| formula | symmetry | functional | result |
|---|---|---|---|
| Y2CuInTe4 | Cmcm | r²SCAN+rVV10 | average Bader charge of Y 1.84 e; average Bader charge of Cu 0.16 e; average Bader charge of In 0.60 e; average Bader charge of Te -1.11 e |
| KErTe2 | R-3m | r²SCAN+rVV10 | average Bader charge of K 0.79 e; average Bader charge of Er 1.81 e; average Bader charge of Te -1.30 e |
| Fr3Co2Br8 | R-3m | r²SCAN+U+rVV10 | average Bader charge of Fr 0.87 e; average Bader charge of Co 1.07 e; average Bader charge of Br -0.59 e |
| Ni4Au2Sn7 | C2/m | r2SCAN meta-GGA | average Bader charge of Ni -0.39 e; average Bader charge of Au -0.71 e; average Bader charge of Sn 0.43 e |
| CrRh12Ir3 | P4/mmm | r2SCAN meta-GGA | average Bader charge of Cr 1.01 e; average Bader charge of Rh -0.04 e; average Bader charge of Ir -0.18 e |
| Ba3Sn4Bi | I4/mcm | r2SCAN meta-GGA | average Bader charge of Ba 1.24 e; average Bader charge of Sn -0.58 e; average Bader charge of Bi -1.40 e |
| Sr3Au2Zn3 | Cmcm | r2SCAN meta-GGA | average Bader charge of Sr 1.37 e; average Bader charge of Au -1.38 e; average Bader charge of Zn -0.45 e |
| Pd2HfSn | Pmmn | r2SCAN meta-GGA | average Bader charge of Pd -0.90 e; average Bader charge of Hf 1.72 e; average Bader charge of Sn 0.08 e |